First-principles data

InAlTeO₆ (space group P-31c, no. 163), temperature: 600 K | DFT (r2SCAN) | frequency at 50% cumulative lattice thermal conductivity for 100 nm grains 104 1/cm | frequency at 90% cumulative lattice thermal conductivity for 100 nm grains 288 1/cm
Hf5Si4 (space group P41212), at 300 K | DFT (r2SCAN) | frequency at 50% cumulative lattice thermal conductivity for 100 nm grains 62 1/cm | frequency at 90% cumulative lattice thermal conductivity for 100 nm grains 92 1/cm
CsCdAuS₂ (space group Cmme, no. 67), temperature: 300 K | r2SCAN+rVV10 | frequency at 50% cumulative lattice thermal conductivity for 100 nm grains 34 1/cm | frequency at 90% cumulative lattice thermal conductivity for 100 nm grains 99 1/cm
Sr₃SbN (space group P6₃/mmc, no. 194), temperature: 600 K | r2SCAN+rVV10 | frequency at 50% cumulative lattice thermal conductivity for 100 nm grains 66 1/cm | frequency at 90% cumulative lattice thermal conductivity for 100 nm grains 353 1/cm
YCuZnP₂ (space group P3m1, no. 156), temperature: 300 K | DFT (r2SCAN) | frequency at 50% cumulative lattice thermal conductivity for 100 nm grains 73 1/cm | frequency at 90% cumulative lattice thermal conductivity for 100 nm grains 152 1/cm
SnGe₂O₄ (space group P4₂/mbc, no. 135), temperature: 300 K | DFT (r2SCAN) | frequency at 50% cumulative lattice thermal conductivity for 100 nm grains 59 1/cm | frequency at 90% cumulative lattice thermal conductivity for 100 nm grains 199 1/cm
Sr₂BiAlS₅ (space group Cmc2₁, no. 36), temperature: 300 K | DFT (r2SCAN) | frequency at 50% cumulative lattice thermal conductivity for 100 nm grains 50 1/cm | frequency at 90% cumulative lattice thermal conductivity for 100 nm grains 285 1/cm
AgCoRhF6 (space group P312), at 300 K | r2SCAN+U | frequency at 50% cumulative lattice thermal conductivity for 100 nm grains 53 1/cm | frequency at 90% cumulative lattice thermal conductivity for 100 nm grains 190 1/cm